When La3IrAl3Ge2 (space group P-62m) is calculated with r2SCAN, the average volume per atom is 23 Å³/atom.
When K3Pr2TbSe6 (space group C2/m) is calculated with r²SCAN+rVV10, the average volume per atom is 30 Å³/atom.
When Na$_{3}$UNp$_{2}$N$_{6}$ (space group C2/m, No. 12) is calculated with r2SCAN, the average volume per atom is 15 Å³/atom.
We ran r2SCAN on Zr$_{2}$Cr$_{4}$Si$_{3}$C$_{3}$ (space group C2/c, No. 15) and found that its average volume per atom is 12 Å³/atom.